Calculated properties

Within PET-OMat-S (machine-learned potential), YScInN<sub>3</sub> (Imm2) ((001) plane strained biaxially by -1.5%, remaining dimensions unchanged) is found to have an energy relative to the unstrained cell of 7.637 meV/atom and a mean in-plane stress, positive in tension of -6.434 GPa.
LiSc<sub>2</sub>NbO<sub>6</sub> (R3) ((0001) plane strained biaxially by +4.5%, remaining dimensions unchanged) was studied in MACE-MPA-0 (machine-learned potential), where its energy relative to the unstrained cell equals 42.49 meV/atom and its mean in-plane stress, positive in tension equals 11.59 GPa.